Computed values

1. δ-WN: DFT-r2SCAN r²SCAN adhesion energy per unit area on nickel (111) 2.70 J m⁻², interfacial energy with Ni(111) (r2SCAN) 0.36 J m⁻², ratio of work of adhesion to work of cohesion for the interface with Ni(111) (DFT-r2SCAN) 0.63
2. α-Al2O3: DFT-r2SCAN r²SCAN adhesion energy per unit area on nickel (111) 1.21 J m⁻²